Computed values

AlIn2P3 in #9, (010) face, slab thickness = 6.1 Å | DFT (PBEsol) | ionization potential (IP): 5.41 eV
InAl4Sb5 in R3m, (11-20) surface, 8.9 Å film | DFT (r2SCAN) | ionization potential (IP): 5.04 eV
silver(I) chloride, (001)-oriented slab, thickness ~11 Å, Na replacing the outermost Ag atoms | SCAN | ionization potential (IP): 5.01 eV
1T-SnSe2 in P-3m1, sheet, 4 layers | HSE06@PBE | ionization potential (IP): 6.27 eV